Relaxed structures from a DFT study of these cases:
- a 2-atom Bi cluster on hydroxylated α-Al2O3(0001), with 15.3 bridging OH per nm²
- a single Bi adatom on hydroxylated α-Al2O3(0001), with 15.3 bridging OH per nm²
- a 3-atom Bi cluster on hydroxylated α-Al2O3(0001), with 15.3 bridging OH per nm²
- a 4-atom Bi cluster on hydroxylated α-Al2O3(0001), with 15.3 bridging OH per nm²
- a 5-atom Bi cluster on hydroxylated α-Al2O3(0001), with 15.3 bridging OH per nm²
- a 6-atom Bi cluster on hydroxylated α-Al2O3(0001), with 15.3 bridging OH per nm²

They can include metastable forms and reference structures, such as a clean host or a free molecule. Learned potentials proposed many of the starting structures, and made any amorphous part.

A slab (Al49Bi3H21O84, net moment 1 μB), relaxed in PBEsol with the first 35 atoms held:
157
Lattice="12.5758 0 0 -6.2879 10.891 0 0 0 26" pbc="T T F"
Al 0.001 0 2
Al 8.085 1.556 2
Al 3.594 3.112 2
Al -0.897 4.668 2
Al 7.187 6.224 2
Al 2.696 7.78 2
Al -1.796 9.336 2
O 11.002 0.59 2.137
O 1.299 1.069 2.137
O 3.871 1.453 2.137
O 6.511 2.146 2.137
O 9.383 2.625 2.137
O -0.621 3.009 2.137
O 2.019 3.702 2.137
O 4.892 4.181 2.137
O 7.464 4.565 2.137
O -2.472 5.258 2.137
O 0.401 5.737 2.137
O 2.972 6.121 2.137
O 5.612 6.814 2.137
O -4.091 7.293 2.137
O -1.519 7.677 2.137
O 1.121 8.369 2.137
O 3.994 8.848 2.137
O 6.565 9.233 2.137
O -3.37 9.925 2.137
O -0.498 10.404 2.137
O 2.074 10.788 2.137
Al 5.39 1.038 3.002
Al 0.899 2.594 3.002
Al 8.984 4.149 3.002
Al 4.492 5.705 3.002
Al 0.001 7.261 3.002
Al -4.49 8.817 3.002
Al 3.594 10.373 3.002
Al 2.695 0.518 3.294
Al 10.781 2.075 3.292
Al 6.288 3.632 3.292
Al 1.796 5.187 3.292
Al -2.694 6.743 3.294
Al 5.391 8.299 3.293
Al 0.899 9.853 3.293
O 4.276 0.069 4.293
O 6.787 0.561 4.294
O 9.601 0.933 4.288
O -0.216 1.622 4.288
O 2.297 2.112 4.287
O 5.113 2.489 4.294
O 7.864 3.177 4.293
O 10.378 3.666 4.287
O 0.616 4.044 4.286
O 3.376 4.735 4.288
O 5.889 5.224 4.287
O 8.698 5.597 4.288
O -1.115 6.291 4.287
O 1.397 6.781 4.287
O 4.21 7.156 4.288
O 6.969 7.847 4.288
O -3.093 8.336 4.288
O -0.28 8.714 4.289
O 2.478 9.403 4.29
O 4.991 9.892 4.287
O -4.771 10.267 4.288
Al 8.091 1.556 5.157
Al 3.592 3.111 5.16
Al -0.898 4.666 5.164
Al 7.186 6.223 5.164
Al 2.695 7.777 5.165
Al -1.795 9.333 5.168
Al -6.284 10.889 5.166
Al 5.388 1.039 5.629
Al 0.892 2.592 5.625
Al 8.982 4.151 5.624
Al 4.486 5.71 5.622
Al -0.005 7.258 5.624
Al -4.493 8.816 5.626
Al 3.597 10.369 5.622
O 8.357 0.117 6.475
O 11.187 0.478 6.484
O 1.116 0.962 6.482
O 3.873 1.679 6.488
O 6.693 2.039 6.524
O 9.19 2.515 6.488
O -0.626 3.232 6.477
O 2.201 3.589 6.483
O 4.7 4.079 6.481
O 7.457 4.774 6.489
O -2.285 5.149 6.473
O 0.215 5.629 6.481
O 2.968 6.344 6.481
O 5.799 6.7 6.482
O 8.299 7.18 6.48
O -1.521 7.903 6.482
O 1.304 8.255 6.486
O 3.807 8.741 6.484
O 6.564 9.456 6.48
O -3.185 9.813 6.489
O -0.683 10.302 6.49
Al 2.695 0.515 7.414
Al 10.791 2.073 7.421
Al 6.267 3.645 7.407
Al 1.792 5.184 7.412
Al -2.691 6.737 7.416
Al 5.394 8.296 7.409
Al 0.895 9.844 7.402
Al 8.087 1.544 7.73
Al 3.559 3.13 7.74
Al -0.923 4.687 7.749
Al 12.554 0.021 7.752
Al 7.171 6.249 7.75
Al 2.672 7.796 7.751
Al -1.824 9.35 7.759
O 9.62 1.076 8.596
O 2.445 1.993 8.646
O 5.111 2.677 8.632
O 10.494 3.561 8.599
O 0.621 4.192 8.591
O 6.039 5.109 8.634
O 8.714 5.742 8.575
O 1.54 6.662 8.642
O 4.217 7.304 8.595
O -2.958 8.215 8.637
O -0.271 8.871 8.596
O 5.134 9.772 8.639
O -4.765 10.42 8.598
O 6.959 0.443 8.671
H 4.839 0.609 8.697
O -0.418 1.548 8.653
H 0.333 2.188 8.686
O 7.734 3.103 8.703
H 8.507 3.74 8.653
O 3.176 4.662 8.655
H 3.93 5.3 8.654
O -1.315 6.215 8.653
H -0.548 6.837 8.672
O 6.766 7.772 8.657
H 7.537 8.391 8.678
O 2.279 9.332 8.655
H 3.055 9.945 8.663
O -2.216 10.882 8.667
H 7.448 0.053 9.418
H 9.802 1.341 9.515
H 2.888 1.679 9.453
H 5.13 3.127 9.493
H -1.82 3.332 9.514
H 0.765 4.455 9.51
H 6.395 4.928 9.528
H 8.861 5.909 9.526
H 1.965 6.346 9.457
H 4.389 7.588 9.504
H -2.576 7.885 9.468
H -0.109 9.142 9.51
H 5.565 9.463 9.454
H -4.603 10.709 9.506
Bi 7.395 2.68 11.099
Bi 8.11 5.257 12.239
Bi 10.026 3.035 12.262

A slab (Al49Bi3H21O84, net moment 1 μB), relaxed in rev-vdW-DF2 with the first 35 atoms held:
157
Lattice="12.5758 0 0 -6.2879 10.891 0 0 0 26" pbc="T T F"
Al 0.001 0 2
Al 8.085 1.556 2
Al 3.594 3.112 2
Al -0.897 4.668 2
Al 7.187 6.224 2
Al 2.696 7.78 2
Al -1.796 9.336 2
O 11.002 0.59 2.137
O 1.299 1.069 2.137
O 3.871 1.453 2.137
O 6.511 2.146 2.137
O 9.383 2.625 2.137
O -0.621 3.009 2.137
O 2.019 3.702 2.137
O 4.892 4.181 2.137
O 7.464 4.565 2.137
O -2.472 5.258 2.137
O 0.401 5.737 2.137
O 2.972 6.121 2.137
O 5.612 6.814 2.137
O -4.091 7.293 2.137
O -1.519 7.677 2.137
O 1.121 8.369 2.137
O 3.994 8.848 2.137
O 6.565 9.233 2.137
O -3.37 9.925 2.137
O -0.498 10.404 2.137
O 2.074 10.788 2.137
Al 5.39 1.038 3.002
Al 0.899 2.594 3.002
Al 8.984 4.149 3.002
Al 4.492 5.705 3.002
Al 0.001 7.261 3.002
Al -4.49 8.817 3.002
Al 3.594 10.373 3.002
Al 2.695 0.518 3.302
Al 10.781 2.075 3.3
Al 6.288 3.632 3.3
Al 1.796 5.187 3.3
Al -2.694 6.743 3.301
Al 5.391 8.299 3.3
Al 0.899 9.853 3.301
O 4.275 0.068 4.303
O 6.789 0.561 4.304
O 9.601 0.934 4.298
O -0.217 1.621 4.299
O 2.299 2.112 4.296
O 5.111 2.49 4.303
O 7.863 3.176 4.303
O 10.379 3.666 4.297
O 0.616 4.045 4.296
O 3.374 4.734 4.298
O 5.891 5.224 4.297
O 8.698 5.599 4.298
O -1.116 6.29 4.297
O 1.399 6.781 4.297
O 4.209 7.157 4.298
O 6.968 7.846 4.298
O -3.092 8.336 4.298
O -0.281 8.715 4.299
O 2.477 9.402 4.3
O 4.993 9.892 4.297
O -4.772 10.268 4.298
Al 8.091 1.555 5.171
Al 3.592 3.112 5.174
Al -0.898 4.666 5.178
Al 7.186 6.224 5.178
Al 2.694 7.777 5.18
Al -1.795 9.333 5.183
Al -6.284 10.889 5.18
Al 5.388 1.039 5.645
Al 0.893 2.592 5.641
Al 8.982 4.151 5.64
Al 4.486 5.711 5.638
Al -0.005 7.259 5.641
Al -4.493 8.816 5.642
Al 3.597 10.369 5.639
O 8.357 0.116 6.497
O 11.187 0.479 6.503
O 1.118 0.962 6.503
O 3.871 1.677 6.508
O 6.691 2.04 6.542
O 9.191 2.516 6.509
O -0.626 3.23 6.498
O 2.2 3.591 6.503
O 4.702 4.079 6.5
O 7.457 4.772 6.51
O -2.286 5.151 6.493
O 0.217 5.629 6.502
O 2.968 6.342 6.503
O 5.798 6.702 6.501
O 8.3 7.181 6.5
O -1.522 7.901 6.503
O 1.304 8.257 6.506
O 3.809 8.741 6.506
O 6.564 9.454 6.502
O -3.186 9.815 6.509
O -0.681 10.302 6.51
Al 2.696 0.515 7.442
Al 10.792 2.073 7.446
Al 6.267 3.643 7.433
Al 1.793 5.184 7.44
Al -2.69 6.738 7.442
Al 5.395 8.295 7.438
Al 0.896 9.844 7.43
Al 12.556 0.021 7.777
Al 8.085 1.546 7.756
Al 3.56 3.13 7.764
Al -0.922 4.687 7.774
Al 7.173 6.248 7.774
Al 2.673 7.796 7.778
Al -1.822 9.351 7.785
O 9.619 1.077 8.622
O 10.492 3.564 8.627
O 0.62 4.193 8.621
O 8.714 5.744 8.605
O 4.217 7.305 8.627
O -0.271 8.872 8.626
O -4.765 10.421 8.628
O 6.949 0.45 8.692
H 4.837 0.606 8.739
O -0.419 1.545 8.684
O 2.438 2 8.671
H 0.331 2.18 8.727
O 5.11 2.675 8.657
O 7.73 3.101 8.736
H 8.5 3.735 8.688
O 3.177 4.657 8.685
O 6.032 5.116 8.656
H 3.928 5.294 8.697
O -1.315 6.212 8.683
O 1.534 6.668 8.668
H -0.551 6.831 8.715
O 6.767 7.768 8.687
O -2.963 8.221 8.664
H 7.533 8.386 8.721
O 2.279 9.329 8.686
O 5.128 9.778 8.666
H 3.051 9.941 8.706
O -2.214 10.88 8.697
H 7.395 0.087 9.477
H 9.808 1.313 9.546
H 2.834 1.716 9.51
H 5.126 3.093 9.533
H 0.764 4.43 9.548
H 1.914 6.382 9.514
H 4.388 7.562 9.544
H -2.62 7.922 9.521
H -0.109 9.113 9.548
H 5.515 9.5 9.511
H -4.603 10.681 9.545
H -1.839 3.357 9.551
H 6.347 4.955 9.566
H 8.862 5.912 9.554
Bi 7.404 2.705 11.185
Bi 10.07 3.084 12.322
Bi 8.121 5.322 12.295

A slab (Al49Bi3H21O84, net moment 1 μB), relaxed in PBEsol with the first 35 atoms held:
157
Lattice="12.5758 0 0 -6.2879 10.891 0 0 0 26" pbc="T T F"
Al 0.001 0 2
Al 8.085 1.556 2
Al 3.594 3.112 2
Al -0.897 4.668 2
Al 7.187 6.224 2
Al 2.696 7.78 2
Al -1.796 9.336 2
O 11.002 0.59 2.137
O 1.299 1.069 2.137
O 3.871 1.453 2.137
O 6.511 2.146 2.137
O 9.383 2.625 2.137
O -0.621 3.009 2.137
O 2.019 3.702 2.137
O 4.892 4.181 2.137
O 7.464 4.565 2.137
O -2.472 5.258 2.137
O 0.401 5.737 2.137
O 2.972 6.121 2.137
O 5.612 6.814 2.137
O -4.091 7.293 2.137
O -1.519 7.677 2.137
O 1.121 8.369 2.137
O 3.994 8.848 2.137
O 6.565 9.233 2.137
O -3.37 9.925 2.137
O -0.498 10.404 2.137
O 2.074 10.788 2.137
Al 5.39 1.038 3.002
Al 0.899 2.594 3.002
Al 8.984 4.149 3.002
Al 4.492 5.705 3.002
Al 0.001 7.261 3.002
Al -4.49 8.817 3.002
Al 3.594 10.373 3.002
Al 2.695 0.519 3.293
Al 10.78 2.075 3.293
Al 6.288 3.631 3.293
Al 1.797 5.187 3.294
Al -2.694 6.743 3.293
Al 5.39 8.298 3.294
Al 0.899 9.854 3.293
O 4.274 0.067 4.291
O 6.787 0.557 4.288
O 9.6 0.933 4.288
O -0.217 1.624 4.29
O 2.296 2.113 4.289
O 5.108 2.489 4.289
O 7.867 3.179 4.29
O 10.381 3.669 4.288
O 0.617 4.044 4.289
O 3.376 4.734 4.291
O 5.889 5.225 4.288
O 8.702 5.601 4.289
O -1.115 6.291 4.29
O 1.398 6.781 4.288
O 4.211 7.156 4.29
O 6.969 7.847 4.291
O -3.094 8.337 4.288
O -0.28 8.712 4.288
O 2.477 9.402 4.29
O 4.99 9.893 4.288
O -4.773 10.268 4.289
Al 8.086 1.555 5.163
Al 3.594 3.11 5.166
Al -0.896 4.666 5.165
Al 7.188 6.222 5.163
Al 2.696 7.777 5.165
Al -1.795 9.333 5.165
Al -6.287 10.89 5.163
Al 5.386 1.038 5.625
Al 0.896 2.593 5.625
Al 8.98 4.151 5.623
Al 4.489 5.706 5.625
Al -0.002 7.261 5.624
Al -4.495 8.819 5.625
Al 3.591 10.373 5.625
O 8.36 0.123 6.482
O 11.185 0.486 6.482
O 1.111 0.962 6.487
O 3.867 1.677 6.482
O 6.694 2.035 6.486
O 9.195 2.523 6.486
O -0.623 3.232 6.484
O 2.203 3.588 6.49
O 4.705 4.076 6.486
O 7.461 4.79 6.481
O -2.287 5.144 6.488
O 0.214 5.632 6.486
O 2.971 6.345 6.485
O 5.797 6.701 6.49
O 8.298 7.188 6.486
O -1.52 7.901 6.481
O 1.304 8.258 6.487
O 3.803 8.739 6.481
O 6.557 9.454 6.479
O -3.185 9.814 6.486
O -0.685 10.3 6.485
Al 2.696 0.517 7.412
Al 10.779 2.074 7.408
Al 6.286 3.63 7.407
Al 1.799 5.185 7.408
Al -2.691 6.742 7.405
Al 5.384 8.295 7.411
Al 0.9 9.853 7.408
Al 12.551 0.018 7.747
Al 8.057 1.578 7.748
Al 7.167 6.242 7.748
Al 3.568 3.131 7.754
Al -0.919 4.689 7.751
Al 2.67 7.801 7.754
Al -1.82 9.357 7.751
O 6.934 0.439 8.648
O 9.6 1.101 8.611
O 2.435 1.994 8.644
O 5.115 2.642 8.598
O 0.626 4.198 8.6
O 8.713 5.747 8.593
O 4.218 7.309 8.601
O -2.945 8.216 8.649
H 7.529 8.421 8.64
O -0.275 8.864 8.598
O 5.102 9.785 8.603
O -4.768 10.408 8.585
H 4.838 0.619 8.673
O -0.416 1.544 8.671
H 0.358 2.159 8.677
O 7.664 3.109 8.661
O -2.041 3.549 8.653
H 8.427 3.736 8.666
O 3.174 4.662 8.662
O 6.04 5.109 8.652
H 3.94 5.286 8.673
O -1.315 6.22 8.66
O 1.546 6.661 8.65
H -0.55 6.844 8.671
O 6.778 7.779 8.656
O 2.278 9.334 8.659
H 3.054 9.947 8.656
O -2.216 10.886 8.661
H 7.392 0.114 9.442
H -1.57 3.225 9.44
H 6.493 4.774 9.444
H 1.998 6.343 9.449
H -2.492 7.895 9.447
H 9.734 1.46 9.501
H 2.864 1.665 9.452
H 5.282 2.932 9.505
H 0.794 4.506 9.501
H 8.9 6.028 9.499
H 4.395 7.59 9.513
H -0.107 9.162 9.503
H 5.4 9.562 9.506
H -4.605 10.608 9.518
Bi 6.585 8.341 11.744
Bi 11.601 0.018 12.071
Bi 5.969 9.564 14.456

A slab (Al49Bi3H21O84, net moment 1 μB), relaxed in rev-vdW-DF2 with the first 35 atoms held:
157
Lattice="12.5758 0 0 -6.2879 10.891 0 0 0 26" pbc="T T F"
Al 0.001 0 2
Al 8.085 1.556 2
Al 3.594 3.112 2
Al -0.897 4.668 2
Al 7.187 6.224 2
Al 2.696 7.78 2
Al -1.796 9.336 2
O 11.002 0.59 2.137
O 1.299 1.069 2.137
O 3.871 1.453 2.137
O 6.511 2.146 2.137
O 9.383 2.625 2.137
O -0.621 3.009 2.137
O 2.019 3.702 2.137
O 4.892 4.181 2.137
O 7.464 4.565 2.137
O -2.472 5.258 2.137
O 0.401 5.737 2.137
O 2.972 6.121 2.137
O 5.612 6.814 2.137
O -4.091 7.293 2.137
O -1.519 7.677 2.137
O 1.121 8.369 2.137
O 3.994 8.848 2.137
O 6.565 9.233 2.137
O -3.37 9.925 2.137
O -0.498 10.404 2.137
O 2.074 10.788 2.137
Al 5.39 1.038 3.002
Al 0.899 2.594 3.002
Al 8.984 4.149 3.002
Al 4.492 5.705 3.002
Al 0.001 7.261 3.002
Al -4.49 8.817 3.002
Al 3.594 10.373 3.002
Al 2.696 0.519 3.3
Al 10.78 2.075 3.3
Al 6.288 3.631 3.3
Al 1.797 5.187 3.301
Al -2.694 6.743 3.3
Al 5.39 8.298 3.3
Al 0.899 9.854 3.3
O 4.273 0.067 4.3
O 6.788 0.557 4.298
O 9.599 0.934 4.298
O -0.218 1.623 4.3
O 2.297 2.113 4.298
O 5.108 2.49 4.299
O 7.866 3.179 4.301
O 10.382 3.668 4.298
O 0.617 4.046 4.299
O 3.375 4.733 4.301
O 5.89 5.224 4.298
O 8.701 5.601 4.299
O -1.117 6.29 4.301
O 1.399 6.78 4.298
O 4.21 7.157 4.298
O 6.968 7.845 4.299
O -3.092 8.336 4.298
O -0.281 8.713 4.299
O 2.475 9.402 4.3
O 4.991 9.892 4.296
O -4.772 10.269 4.297
Al 8.085 1.555 5.178
Al 3.594 3.11 5.18
Al -0.896 4.666 5.179
Al 7.187 6.222 5.177
Al 2.696 7.778 5.179
Al -1.795 9.334 5.179
Al -6.287 10.889 5.176
Al 5.386 1.038 5.641
Al 0.896 2.593 5.641
Al 8.98 4.15 5.64
Al 4.487 5.705 5.64
Al -0.002 7.261 5.641
Al -4.493 8.817 5.638
Al 3.59 10.373 5.639
O 8.36 0.12 6.504
O 11.183 0.484 6.504
O 1.113 0.963 6.505
O 3.866 1.675 6.504
O 6.692 2.036 6.507
O 9.198 2.521 6.506
O -0.624 3.23 6.505
O 2.201 3.59 6.509
O 4.706 4.075 6.506
O 7.46 4.787 6.503
O -2.289 5.146 6.508
O 0.216 5.631 6.506
O 2.969 6.342 6.504
O 5.795 6.702 6.508
O 8.301 7.187 6.505
O -1.522 7.899 6.503
O 1.303 8.258 6.508
O 3.805 8.74 6.499
O 6.56 9.453 6.495
O -3.187 9.814 6.506
O -0.682 10.299 6.505
Al 2.696 0.516 7.438
Al 10.78 2.073 7.436
Al 6.287 3.63 7.436
Al 1.799 5.185 7.438
Al -2.691 6.741 7.435
Al 5.386 8.297 7.43
Al 0.9 9.852 7.436
Al 12.553 0.018 7.769
Al 8.058 1.577 7.773
Al 3.568 3.131 7.779
Al -0.92 4.689 7.776
Al 7.166 6.242 7.772
Al 2.673 7.799 7.777
Al -1.819 9.356 7.776
O 9.6 1.094 8.638
O 5.114 2.643 8.628
O 0.623 4.197 8.63
O 8.709 5.75 8.626
O 4.218 7.312 8.631
O -0.275 8.865 8.628
O 5.113 9.782 8.633
O -4.768 10.413 8.617
O 6.926 0.444 8.671
H 4.835 0.612 8.716
O -0.417 1.541 8.698
O 2.432 1.998 8.672
H 0.35 2.159 8.717
O 7.666 3.104 8.691
O -2.051 3.555 8.677
H 8.427 3.728 8.711
O 3.175 4.658 8.693
O 6.031 5.116 8.674
H 3.937 5.281 8.719
O -1.316 6.215 8.692
O 1.539 6.667 8.674
H -0.554 6.837 8.716
O 6.779 7.777 8.683
O -2.954 8.223 8.671
H 7.537 8.408 8.679
O 2.279 9.328 8.691
H 3.045 9.947 8.706
O -2.215 10.881 8.692
H 7.338 0.151 9.5
H 9.733 1.424 9.538
H 2.829 1.7 9.506
H 5.278 2.911 9.543
H -1.63 3.264 9.501
H 0.79 4.476 9.541
H 6.44 4.816 9.502
H 8.888 6.014 9.539
H 1.948 6.379 9.506
H 4.378 7.587 9.547
H -2.547 7.934 9.504
H -0.112 9.138 9.542
H 5.456 9.521 9.508
H -4.609 10.633 9.546
Bi 6.624 8.363 11.891
Bi 5.113 10.834 12.082
Bi 5.667 9.532 14.562

A slab (Al49Bi4H21O84), relaxed in r2SCAN+rVV10 with the first 35 atoms held:
158
Lattice="12.5758 0 0 -6.2879 10.891 0 0 0 26" pbc="T T F"
Al 0.001 0 2
Al 8.085 1.556 2
Al 3.594 3.112 2
Al -0.897 4.668 2
Al 7.187 6.224 2
Al 2.696 7.78 2
Al -1.796 9.336 2
O 11.002 0.59 2.137
O 1.299 1.069 2.137
O 3.871 1.453 2.137
O 6.511 2.146 2.137
O 9.383 2.625 2.137
O -0.621 3.009 2.137
O 2.019 3.702 2.137
O 4.892 4.181 2.137
O 7.464 4.565 2.137
O -2.472 5.258 2.137
O 0.401 5.737 2.137
O 2.972 6.121 2.137
O 5.612 6.814 2.137
O -4.091 7.293 2.137
O -1.519 7.677 2.137
O 1.121 8.369 2.137
O 3.994 8.848 2.137
O 6.565 9.233 2.137
O -3.37 9.925 2.137
O -0.498 10.404 2.137
O 2.074 10.788 2.137
Al 5.39 1.038 3.002
Al 0.899 2.594 3.002
Al 8.984 4.149 3.002
Al 4.492 5.705 3.002
Al 0.001 7.261 3.002
Al -4.49 8.817 3.002
Al 3.594 10.373 3.002
Al 2.695 0.519 3.28
Al 10.78 2.075 3.28
Al 6.289 3.631 3.28
Al 1.797 5.187 3.28
Al -2.694 6.742 3.281
Al 5.391 8.298 3.281
Al 0.899 9.854 3.28
O 4.275 0.065 4.281
O 6.788 0.558 4.278
O 9.598 0.932 4.279
O -0.217 1.622 4.28
O 2.296 2.116 4.275
O 5.106 2.489 4.276
O 7.869 3.178 4.281
O 10.381 3.671 4.278
O 0.614 4.046 4.279
O 3.377 4.734 4.279
O 5.89 5.227 4.279
O 8.7 5.601 4.28
O -1.115 6.29 4.282
O 1.399 6.782 4.28
O 4.208 7.156 4.28
O 6.97 7.844 4.282
O -3.093 8.338 4.281
O -0.284 8.712 4.28
O 2.479 9.401 4.281
O 4.992 9.894 4.279
O -4.774 10.267 4.28
Al 3.594 3.111 5.143
Al 0.001 -0.001 5.15
Al 8.087 1.554 5.15
Al -0.898 4.667 5.151
Al 7.188 6.222 5.154
Al 2.696 7.778 5.152
Al -1.796 9.334 5.15
Al 5.389 1.039 5.61
Al 0.895 2.596 5.611
Al 8.98 4.15 5.613
Al 4.489 5.706 5.611
Al -0.003 7.263 5.612
Al -4.495 8.817 5.614
Al 3.591 10.373 5.613
O 8.361 0.12 6.465
O 11.184 0.477 6.468
O 1.107 0.963 6.459
O 3.864 1.674 6.454
O 6.698 2.033 6.461
O 9.197 2.52 6.466
O -0.623 3.234 6.464
O 2.205 3.6 6.458
O 4.706 4.074 6.462
O 7.462 4.788 6.465
O -2.289 5.147 6.468
O 0.212 5.633 6.467
O 2.969 6.342 6.467
O 5.795 6.7 6.471
O 8.297 7.188 6.47
O -1.524 7.901 6.465
O 1.305 8.256 6.47
O 3.807 8.742 6.469
O 6.564 9.456 6.467
O -3.189 9.814 6.475
O -0.686 10.3 6.469
Al 2.686 0.521 7.385
Al 10.78 2.073 7.389
Al 6.292 3.627 7.387
Al 1.791 5.187 7.385
Al -2.696 6.741 7.392
Al 5.392 8.296 7.392
Al 0.902 9.853 7.389
Al 12.55 0.019 7.722
Al 8.063 1.576 7.723
Al 3.579 3.124 7.705
Al -0.923 4.687 7.724
Al 7.162 6.24 7.73
Al 2.675 7.8 7.725
Al -1.816 9.352 7.72
O 5.116 2.642 8.54
O 4.088 0.004 8.612
O 6.937 0.443 8.61
H 4.834 0.632 8.595
O 9.603 1.098 8.567
O -0.42 1.545 8.621
O 2.432 2.011 8.569
H 0.336 2.159 8.635
O 7.661 3.098 8.623
O -2.043 3.554 8.613
O 0.622 4.22 8.573
O 3.185 4.651 8.627
O 6.031 5.106 8.608
H 3.938 5.271 8.627
O 8.706 5.769 8.571
O -1.322 6.211 8.628
O 1.544 6.668 8.606
H -0.568 6.825 8.649
O 4.214 7.317 8.572
O 6.762 7.764 8.632
O -2.941 8.23 8.617
O -0.277 8.882 8.571
O 2.27 9.32 8.63
O 5.139 9.777 8.61
O -4.771 10.451 8.584
H 8.413 3.713 8.655
H 7.515 8.377 8.665
H 3.022 9.936 8.657
H 7.317 0.175 9.45
H -1.653 3.267 9.442
H 6.392 4.807 9.447
H -2.55 7.938 9.445
H 5.527 9.502 9.444
H 9.771 1.349 9.476
H 2.683 1.806 9.476
H 5.298 2.797 9.471
H 0.77 4.455 9.489
H 8.873 6.008 9.482
H 1.903 6.412 9.459
H 4.381 7.574 9.479
H -0.099 9.126 9.479
H -4.653 10.765 9.484
Bi 4.138 0.136 11.571
Bi 3.457 4.207 11.63
Bi 1.855 1.842 12.348
Bi 5.703 2.471 12.429

A slab (Al49Bi4H21O84), relaxed in r2SCAN+rVV10 with the first 35 atoms held:
158
Lattice="12.5758 0 0 -6.2879 10.891 0 0 0 26" pbc="T T F"
Al 0.001 0 2
Al 8.085 1.556 2
Al 3.594 3.112 2
Al -0.897 4.668 2
Al 7.187 6.224 2
Al 2.696 7.78 2
Al -1.796 9.336 2
O 11.002 0.59 2.137
O 1.299 1.069 2.137
O 3.871 1.453 2.137
O 6.511 2.146 2.137
O 9.383 2.625 2.137
O -0.621 3.009 2.137
O 2.019 3.702 2.137
O 4.892 4.181 2.137
O 7.464 4.565 2.137
O -2.472 5.258 2.137
O 0.401 5.737 2.137
O 2.972 6.121 2.137
O 5.612 6.814 2.137
O -4.091 7.293 2.137
O -1.519 7.677 2.137
O 1.121 8.369 2.137
O 3.994 8.848 2.137
O 6.565 9.233 2.137
O -3.37 9.925 2.137
O -0.498 10.404 2.137
O 2.074 10.788 2.137
Al 5.39 1.038 3.002
Al 0.899 2.594 3.002
Al 8.984 4.149 3.002
Al 4.492 5.705 3.002
Al 0.001 7.261 3.002
Al -4.49 8.817 3.002
Al 3.594 10.373 3.002
Al 2.695 0.519 3.281
Al 10.78 2.075 3.281
Al 6.289 3.631 3.281
Al 1.797 5.187 3.28
Al -2.694 6.743 3.281
Al 5.39 8.299 3.282
Al 0.899 9.854 3.281
O 4.275 0.066 4.282
O 6.789 0.559 4.279
O 9.598 0.933 4.279
O -0.215 1.62 4.28
O 2.298 2.115 4.278
O 5.106 2.489 4.279
O 7.869 3.177 4.282
O 10.381 3.672 4.277
O 0.616 4.044 4.277
O 3.378 4.733 4.28
O 5.891 5.227 4.279
O 8.699 5.601 4.28
O -1.116 6.289 4.279
O 1.399 6.782 4.277
O 4.208 7.156 4.279
O 6.97 7.844 4.282
O -3.093 8.339 4.279
O -0.285 8.712 4.278
O 2.48 9.401 4.28
O 4.992 9.894 4.278
O -4.775 10.268 4.28
Al 3.595 3.11 5.148
Al -0.897 4.666 5.147
Al 8.086 1.554 5.153
Al 7.188 6.222 5.153
Al 2.696 7.779 5.151
Al -1.796 9.334 5.153
Al -6.287 10.89 5.152
Al 5.389 1.037 5.613
Al 0.896 2.594 5.612
Al 8.98 4.149 5.613
Al 4.49 5.706 5.611
Al -0.003 7.263 5.609
Al -4.495 8.818 5.613
Al 3.591 10.372 5.613
O 8.361 0.121 6.465
O 11.186 0.477 6.468
O 1.113 0.965 6.468
O 3.869 1.676 6.465
O 6.696 2.034 6.469
O 9.197 2.521 6.469
O -0.627 3.229 6.456
O 2.209 3.591 6.465
O 4.708 4.076 6.468
O 7.463 4.789 6.467
O -2.29 5.145 6.472
O 0.209 5.628 6.456
O 2.97 6.342 6.463
O 5.795 6.7 6.471
O 8.297 7.188 6.468
O -1.521 7.899 6.466
O 1.306 8.261 6.46
O 3.807 8.742 6.468
O 6.564 9.456 6.467
O -3.188 9.813 6.471
O -0.685 10.299 6.468
Al 2.695 0.517 7.391
Al 10.78 2.072 7.388
Al 6.294 3.629 7.39
Al 1.791 5.189 7.381
Al -2.696 6.743 7.387
Al 5.39 8.295 7.393
Al 0.9 9.852 7.388
Al 12.552 0.017 7.724
Al 8.064 1.575 7.726
Al 3.579 3.126 7.714
Al -0.917 4.679 7.714
Al 7.165 6.244 7.726
Al 2.671 7.8 7.722
Al -1.818 9.357 7.726
O 0.632 4.209 8.538
O 6.937 0.443 8.61
O 9.606 1.101 8.57
O -0.421 1.541 8.625
O 2.45 2.008 8.614
H 0.334 2.153 8.645
O 5.116 2.654 8.567
O 7.662 3.097 8.631
O -2.033 3.556 8.621
O 3.186 4.662 8.621
O 6.039 5.112 8.612
H 3.931 5.292 8.622
O 8.71 5.77 8.575
O -1.303 6.214 8.619
O 1.522 6.674 8.567
H -0.545 6.827 8.61
O 4.209 7.317 8.57
O 6.763 7.764 8.63
O -2.944 8.222 8.61
O -0.277 8.879 8.568
O 2.269 9.318 8.628
O 5.138 9.777 8.61
O -4.77 10.44 8.574
O -2.221 10.879 8.629
H 4.822 0.6 8.652
H 8.415 3.711 8.662
H 7.513 8.382 8.655
H 3.022 9.933 8.657
H 7.32 0.159 9.443
H 2.831 1.719 9.447
H -1.621 3.258 9.438
H 6.421 4.829 9.447
H 5.517 9.499 9.447
H 9.776 1.352 9.478
H 5.302 2.877 9.479
H 0.795 4.354 9.474
H 8.857 6.036 9.483
H 1.766 6.462 9.474
H 4.355 7.568 9.482
H -2.567 7.954 9.451
H -0.096 9.111 9.479
H -4.615 10.703 9.481
Bi 3.044 4.573 11.574
Bi -0.896 5.753 11.703
Bi 0.53 3.25 12.333
Bi 1.65 7.004 12.48
